Within DFT (r2SCAN), orthorhombic GeSi₈C [Imm2] (remark: doubtful: it includes the strain energy of another functional's geometry) is found to have an energy of formation of 0.18 eV per atom.